DFT results

Task: estimate the r2SCAN+rVV10 on rev-vdW-DF2 geometries result for an ordered monolayer of the thiol C6HF5S (R-SH → RS* + H*, R = pentafluorophenyl, H* on a surface anion) on Al2O3(0001) (α phase, clean surface) (areal density 3.41 nm⁻², 2-molecule supercell) (remark: this kind of calculation missed its lab check; such changes were mostly too negative).
Answer: change in work function on coating (the step in the vacuum level, with no band bending) 1.65 eV

Q: What does BEEF-vdW on rev-vdW-DF2 geometries give for an ordered monolayer of the thiol C6H6S (R-SH → RS* + H*, R = phenyl, H* on a surface anion) on bare (-111) surface of the monoclinic polymorph of HfO2 (areal density 2.29 nm⁻², 1-molecule supercell) (remark: this kind of calculation missed its lab check; such changes were mostly too negative)?
A: The change in work function on coating (the step in the vacuum level, with no band bending) is -0.66 eV.

Task: estimate the BEEF-vdW on rev-vdW-DF2 geometries result for an ordered monolayer of the alkyne C20H38 (R-C≡CH → RCC* + ½ H2, R = octadecyl) on clean Cu(100) (areal density 4.51 nm⁻², 2-molecule supercell) (remark: this kind of calculation missed its lab check; such changes were mostly too negative).
Answer: change in work function on coating -1.63 eV

Q: What does BEEF-vdW on rev-vdW-DF2 geometries give for an ordered monolayer of the carboxylic acid C12H24O3 (R-COOH → RCOO* + ½ H2, R = 11-hydroxyundecyl) on bare Mo(110) (4.09 molecules per nm², 2 per cell) (remark: this kind of calculation missed its lab check; such changes were mostly too negative; a carboxylate has bent over, and binds through its carbon too)?
A: The change in work function on coating is -1.13 eV.

Q: What does r2SCAN+rVV10 on rev-vdW-DF2 geometries give for an ordered monolayer of the alkyne C14H26 (R-C≡CH → RCC* + ½ H2, R = dodecyl) on clean W(110) (areal density 4.04 nm⁻², 2-molecule supercell) (remark: this kind of calculation missed its lab check; such changes were mostly too negative)?
A: The change in work function on coating is -1.24 eV.